PBE0-D3(BJ)/SMD//B3LYP-D4 predicts that Ti-O bond breaking by H3PO4(aq) in TiO2 modeled as a Ti(OH)3-OTi(OH)3 cluster (4 further explicit waters, etchant at 1 mol/L, a path on which the metal first binds the new group) (remark: this method missed its lab check; a lower path may exist; the metal has fewer neighbors than in many solids, so may react far more easily than its film; the metal may hold too few waters; ωB97M-V's barriers on metals are below measured ones; forms with a further bridge, which can be much lower, were left out) has a Gibbs free energy barrier at 25 °C (largest rise from the reactants or any preceding minimum) of 49.8 kJ/mol and a lg(k/s⁻¹) per bond from Eyring theory at 25 °C and c(etchant) = 1 mol/L of 4.1. PBE0-D3(BJ)/SMD//B3LYP-D4 gives the Si–O bond-breaking reaction of HF with the gallium silicate cluster SiF3-OGa(OH)2(H2O) in water (3 further explicit waters, etchant at 1 mol/L, an alternative to the lowest path found, associative path) (remark: this method missed its lab check; the metal has fewer neighbors than in many solids, so may react far more easily than its film; the metal may hold too few waters; forms with a further bridge, which can be much lower, were left out) a Gibbs free energy barrier at 25 °C (largest rise from the reactants or any preceding minimum) of 39.3 kJ/mol. ωB97M-V/SMD//B3LYP-D4 gives HF2⁻/NH4⁺ etching of the Si-H bond of SiF3-H in water (3 further explicit waters, etchant at 1 mol/L, its parts already together, an alternative to the lowest path found, associative path) (remark: this method missed its lab check; rough, as a constrained structure stands in for a saddle) a Gibbs free energy barrier at 25 °C (largest rise from the reactants or any preceding minimum) of 32.7 kJ/mol. ωB97M-V/C-PCM//B3LYP-D4 gives OH⁻-mediated Si–O bond scission in the SiO2 model cluster SiF3-OSi(OH)3 in water (1 further explicit water, etchant at 1 mol/L, an alternative to the lowest path found, associative path) (remark: this method missed its lab check; with so few waters the barrier may be far off) a Gibbs free energy barrier at 25 °C (largest rise from the reactants or any preceding minimum) of 96.7 kJ/mol. r2SCAN-D4/SMD//B3LYP-D4 predicts that HF2⁻ attack on the Si-Si bond of SiF3-SiH2PH2 in water (cluster model of P-doped silicon) (3 further explicit waters, etchant at 1 mol/L, associative path) (remark: this method missed its lab check) has a Gibbs free energy barrier at 25 °C (largest rise from the reactants or any preceding minimum) of 48.8 kJ/mol and a lg(k/s⁻¹) per bond from Eyring theory at 25 °C and c(etchant) = 1 mol/L of 4.2. ωB97M-V/SMD//B3LYP-D4 predicts that water attack that cleaves the Ge–N bond of the oxidized germanium nitride surface model GeF3-NHGe(OH)3 in an aqueous medium (3 further explicit waters, in pure water, an alternative to the lowest path found, associative path) (remark: this method missed its lab check; rough, as a constrained structure stands in for a saddle) has a Gibbs free energy barrier at 25 °C (largest rise from the reactants or any preceding minimum) of 43.7 kJ/mol. r2SCAN-D4/SMD//B3LYP-D4 predicts that Si-Si bond breaking in SiH2-Si by H2O with H3PO4 assistance, edge site, ten-atom Si cage with H termination, (100)-face cluster model, aqueous (3 further explicit waters, etchant at 1 mol/L, an alternative to the lowest path found, direct path with no adduct) (remark: this method missed its lab check) has a Gibbs free energy barrier at 25 °C (largest rise from the reactants or any preceding minimum) of 129.6 kJ/mol. ωB97M-V/SMD//B3LYP-D4 gives the aqueous cleavage of the Si-N bond of SiF3-N(SiH3)2 (a cluster model of silicon nitride) by acid hydrolysis with H3O⁺ (4 further explicit waters, etchant at 1 mol/L, associative path) (remark: this method missed its lab check; probably too high, as the hydronium must stay beside the bond; ωB97M-V's Si-N barriers are far below those from measured etch rates) a Gibbs free energy barrier at 25 °C (largest rise from the reactants or any preceding minimum) of 53.9 kJ/mol, a lg(k/s⁻¹) per bond from Eyring theory at 25 °C and c(etchant) = 1 mol/L of 3.4 and a base-10 logarithm of the second-order rate constant per bond in L/(mol·s) from the Eyring equation at 25 °C and infinite dilution of 3.4. r2SCAN-D4/SMD//B3LYP-D4 predicts that the aqueous cleavage of the Si-N bond of SiF3-N(SiH3)2 (a cluster model of silicon nitride) by HF2⁻ (no further explicit waters, etchant at 1 mol/L, associative path) (remark: this method missed its lab check; with so few waters the barrier may be far off; ωB97M-V's Si-N barriers are far below those from measured etch rates) has a Gibbs free energy barrier at 25 °C (largest rise from the reactants or any preceding minimum) of 43.6 kJ/mol and a lg(k/s⁻¹) per bond from Eyring theory at 25 °C and c(etchant) = 1 mol/L of 5.2. LC-ωPBE-D3(BJ)/SMD//B3LYP-D4 gives the aqueous cleavage of the Si-H bond of Si(SiH3)2(OH)-H (a cluster model of silicon) by HF with H3O⁺ (3 further explicit waters, etchant at 1 mol/L, its parts already together, associative path) (remark: this method missed its lab check) a Gibbs free energy barrier at 25 °C (largest rise from the reactants or any preceding minimum) of 71.1 kJ/mol and a log10 of the per-bond transition state theory rate in s⁻¹ at 25 °C with 1 M preformed etchant complex of 0.3. r2SCAN-D4/SMD//B3LYP-D4 predicts that HF2⁻-mediated Ti–O bond scission in the TiO2 model cluster Ti(OH)3-OTi(OH)3 in water (2 further explicit waters, etchant at 1 mol/L, a path on which the metal first binds the new group) (remark: this method missed its lab check; the metal has fewer neighbors than in many solids, so may react far more easily than its film; the metal may hold too few waters; ωB97M-V's barriers on metals are below measured ones; forms with a further bridge, which can be much lower, were left out) has a Gibbs free energy barrier at 25 °C (largest rise from the reactants or any preceding minimum) of 40.2 kJ/mol and a lg(k/s⁻¹) per bond from Eyring theory at 25 °C and c(etchant) = 1 mol/L of 5.7.